Simulation summary

At the r²SCAN on r²SCAN+rVV10 geometries level, an unsupported (100) nanosheet comprising 6 cationic layers of orthorhombic Pca21-Hf$_{0.5}$Zr$_{0.5}$O$_2$ (polar axis c, Hf and Zr in alternate planes, 1×2 cell, bare, doped with 2 Sc for Hf and 1 O vacancy per 51 Å² cell, dopants in the outermost cation layer at the face with the lower vacuum level before doping) (remark: the same calculation in r2SCAN+rVV10 missed its lab check; the doped film is only metastable with the dopants in the middle; includes a rearrangement of a face with the dopants in the middle) shows a segregation energy from the film's middle (negative if favorable) of -0.597 eV per Sc.